Task: estimate the r2SCAN+rVV10 result for triethylaluminium adsorbed on a full inhibitor layer of (dimethylamino)trimethylsilane (bound by SiMe3(NMe2) → SiC5H14N* + ½ H2; 2.0 per nm²) on clean W(110) surface (1.48 nm² supercell) (remark: not checked against measurements).
Answer: molecular adsorption energy (negative if bound) -0.67 eV

Q: What does rev-vdW-DF2//r2SCAN+rVV10 give for triethylaluminium adsorbed on a full inhibitor layer of (dimethylamino)trimethylsilane (bound by SiMe3(NMe2) + H* → SiC3H9* + C2H7N; 2.8 per nm²), less one molecule per cell, on a-SiO2 with a surface OH coverage of 4.1 per nm² (1.45 nm² supercell) (remark: not checked against measurements; one patch of a glass that a learned potential made; the slab has a lower form)?
A: The molecular adsorption energy (negative if bound) is -0.89 eV.

Q: What does r2SCAN+rVV10 give for (dimethylamino)dimethyl(3,3,3-trifluoropropyl)silane adsorbed on a-Si3N4 with 4.3 NH2/nm² and 4.3 NH/nm² (1.16 nm² supercell) (remark: not checked against measurements; one patch of a glass that a learned potential made; the slab has a lower form)?
A: The molecular adsorption energy (negative if bound) is -0.90 eV.

Task: estimate the optB88-vdW//r2SCAN+rVV10 result for (cyclopentadienyl)tris(dimethylamido)hafnium adsorbed on a full inhibitor layer of acetic acid (bound by AcOH → C2H3O2* + ½ H2; 7.6 per nm²), less one molecule per cell, on clean Ru(0001) surface (1.57 nm² supercell) (remark: not checked against measurements).
Answer: molecular adsorption energy (negative if bound) -0.81 eV

Task: estimate the r2SCAN+rVV10 result for H2 adsorbed on a full inhibitor layer of acetylacetone (enol) (bound by Hacac → C5H7O2* + ½ H2; 3.4 per nm²) on bare TiN(100) surface (1.78 nm² supercell) (remark: this method missed its lab check on layers' densities and losses).
Answer: molecular adsorption energy (negative if bound) -0.23 eV

Task: estimate the r2SCAN+rVV10 result for methoxo(methyl)bis(methylcyclopentadienyl)hafnium adsorbed on a full inhibitor layer of aniline (bound by aniline + OH* → C6H6N* + H2O; 4.2 per nm²), less one molecule per cell, on a-HfO2 with a surface OH coverage of 6.7 per nm² (1.19 nm² supercell) (remark: not checked against measurements; one patch of a glass that a learned potential made).
Answer: molecular adsorption energy (negative if bound) -0.91 eV

Task: estimate the ωB97M-V//r2SCAN+rVV10 result for dicarbonyl(methylcyclopentadienyl)(nitrosyl)molybdenum adsorbed on a-Al2O3 with a surface OH coverage of 7.2 per nm² (1.11 nm² supercell) (remark: not checked against measurements; one patch of a glass that a learned potential made; the slab has a lower form).
Answer: molecular adsorption energy (negative if bound) -1.27 eV

Q: What does optB88-vdW//r2SCAN+rVV10 give for H2 adsorbed on a full inhibitor layer of acetylacetone (enol) (bound by Hacac → C5H7O2* + ½ H2; 3.3 per nm²) on clean Mo(110) surface (1.54 nm² supercell) (remark: r2SCAN+rVV10 missed its lab check on layers' densities and losses)?
A: The molecular adsorption energy (negative if bound) is -0.08 eV.

Q: What does rev-vdW-DF2//r2SCAN+rVV10 give for RuO4 adsorbed on a full inhibitor layer of butylphosphonic acid (bound by BuPO3H2 → PC4H10O3* + ½ H2; 5.4 per nm²) on bare Cu(111) (1.48 nm² cell) (remark: not checked against measurements; the adsorbed precursor is ionized, so this holds only at about one per cell)?
A: The molecular adsorption energy (negative if bound) is -0.39 eV.